First-principles data

At the DFT-LDA level, hcp elemental cadmium shows a density of states within about 0.2 eV of the Fermi energy of 0.229 states/eV per atom.
At the r2SCAN meta-GGA level, WC-type niobium(III) nitride shows a density of states within about 0.2 eV of the Fermi energy of 0.091 states/eV per atom.
According to DFT (PBEsol), the (100) surface of HfNiSi2V (I-4m2) (slab thickness = 7.5 Å) has a density of states within about 0.2 eV of the Fermi energy of 0.949 states/eV per atom.
At the RPBE level, the (100) surface of O4SnW (Cmmm) (slab thickness = 10.2 Å) shows a density of states within about 0.2 eV of the Fermi energy of 0.391 states/eV per atom.
According to DFT-LDA, KSe2Ti (R3m) has a density of states within about 0.2 eV of the Fermi energy of 0.560 states/eV per atom, a Fermi-surface average of vF of 2.335 10⁵ m/s, a DOS spin polarization near EF of 29.55 % and a highest spin moment of any atom of 0.790 Bohr magnetons.
According to r2SCAN meta-GGA, C2HgPbTi4 (P-6m2) has a density of states within about 0.2 eV of the Fermi energy of 0.353 states/eV per atom.
At the DFT (PBEsol) level, the (101) surface of C16 FeZr2 (slab thickness = 8.3 Å) shows a density of states within about 0.2 eV of the Fermi energy of 1.279 states/eV per atom.
According to DFT (PBEsol), CN2Nb2Ti (Imm2) has a density of states within about 0.2 eV of the Fermi energy of 0.345 states/eV per atom.
According to DFT (PBEsol), the (101) surface of ThCr2Si2-type Co2LaP2 (slab thickness = 7.1 Å) has a density of states within about 0.2 eV of the Fermi energy of 0.599 states/eV per atom and a highest spin moment of any atom of 0.000 Bohr magnetons.
According to PBE+rVV10L, the (110) surface of As2Ga2ScTa (F222) (slab thickness = 8.8 Å) has a density of states within about 0.2 eV of the Fermi energy of 0.303 states/eV per atom.
At the revPBE level, the (001) surface of rock-salt indium mononitride (Fm-3m) (slab thickness = 11.6 Å) (remark: doubtful) shows a density of states within about 0.2 eV of the Fermi energy of 0.055 states/eV per atom.
According to DFT (PBEsol), the (100) surface of Bi2Th (P4/nmm) (slab thickness = 9.0 Å) (remark: doubtful) has a density of states within about 0.2 eV of the Fermi energy of 0.644 states/eV per atom.
At the PBE+D3(BJ) level, a freestanding sheet of HfSeTe (P3m1) (3-layer slab) shows a density of states within about 0.2 eV of the Fermi energy of 0.215 states/eV per atom.
At the r2SCAN meta-GGA level, the (010) surface of cubic palladium diselenide (slab thickness = 12.5 Å) shows a density of states within about 0.2 eV of the Fermi energy of 0.421 states/eV per atom.
According to DFT (PBEsol), NiPdPt2 (Pmmm) has a density of states within about 0.2 eV of the Fermi energy of 1.627 states/eV per atom, a Fermi-surface average of vF of 2.667 10⁵ m/s, a DOS spin polarization near EF of -39.58 % and a highest spin moment of any atom of 0.865 Bohr magnetons.
According to RPBE, the (001) surface of cobalt monoboride (Pnma) (slab thickness = 7.8 Å) has a density of states within about 0.2 eV of the Fermi energy of 0.701 states/eV per atom.
At the r2SCAN meta-GGA level, the (010) surface of Ag2Al2Cu (Immm) (slab thickness = 5.9 Å) shows a density of states within about 0.2 eV of the Fermi energy of 0.442 states/eV per atom.
According to WC, the (100) surface of TiAl3-type Pd3V (slab thickness = 5.7 Å) has a density of states within about 0.2 eV of the Fermi energy of 1.114 states/eV per atom, a DOS spin polarization near EF of 63.48 % and a highest spin moment of any atom of 1.983 Bohr magnetons.
At the DFT (PBEsol) level, the (001) surface of aurostibite (gold diantimonide) (slab thickness = 10.0 Å) shows a density of states within about 0.2 eV of the Fermi energy of 0.365 states/eV per atom.
According to r2SCAN meta-GGA, a (001) film of Si (about 10 Å thick) (remark: doubtful) has a density of states within about 0.2 eV of the Fermi energy of 0.350 states/eV per atom.
According to r²SCAN+SOC, Mo5W2 (C2/m) has a density of states within about 0.2 eV of the Fermi energy of 0.528 states/eV per atom.
At the DFT-LDA level, the (001) surface of C49 zirconium disilicide (slab thickness = 3.7 Å) shows a density of states within about 0.2 eV of the Fermi energy of 0.580 states/eV per atom.
According to rSCAN, the (110) surface of CsCl-type LiAg (Pm-3m) (13.5 Å film) has a density of states within about 0.2 eV of the Fermi energy of 0.301 states/eV per atom.
At the DFT (PBEsol) level, CoCuSn (P63/mmc) shows a density of states within about 0.2 eV of the Fermi energy of 0.691 states/eV per atom.
At the DFT (PBE) level, the (010) surface of BiGaZr2 (Amm2) (slab thickness = 3.9 Å) shows a density of states within about 0.2 eV of the Fermi energy of 1.295 states/eV per atom.
According to DFT (PBEsol), the (11-20) surface of PtPd2Bi3 (R-3c) (7.4 Å film) (remark: doubtful) has a density of states within about 0.2 eV of the Fermi energy of 0.690 states/eV per atom.
At the vdW-DF2 level, the (001) surface of Hf2N3Ti (Immm) (slab thickness = 18.7 Å) shows a density of states within about 0.2 eV of the Fermi energy of 0.517 states/eV per atom.
According to DFT (PBEsol), a slab model of the (001) surface of vanadium(IV) carbide (thickness ≈ 8 Å) has a density of states within about 0.2 eV of the Fermi energy of 0.596 states/eV per atom.
At the DFT (PBEsol) level, the (110) surface of CoMoTa2 (Fm-3m) (slab thickness = 8.8 Å) shows a density of states within about 0.2 eV of the Fermi energy of 0.867 states/eV per atom, a DOS spin polarization near EF of 9.55 % and a highest spin moment of any atom of 0.764 Bohr magnetons.
At the r²SCAN+D4 level, the (111) surface of L12 Ag3In (slab thickness = 7.3 Å) shows a density of states within about 0.2 eV of the Fermi energy of 0.407 states/eV per atom.
At the DFT (PBEsol) level, AlInNSb (R3m) shows a density of states within about 0.2 eV of the Fermi energy of 0.251 states/eV per atom.
According to r2SCAN meta-GGA, TaWMo2 (Cmm2) has a density of states within about 0.2 eV of the Fermi energy of 0.407 states/eV per atom and a Fermi-surface average of vF of 7.242 10⁵ m/s.